Simulation summary

GaHg$_{2}$AgTe$_{4}$ (I$\bar{4}$2m, no. 121), biaxially strained by -1.2% in the (001) plane
functional: PBEsol
remark: without LO-TO splitting
highest phonon wavenumber at q = 0 (without LO–TO splitting): 193 cm-1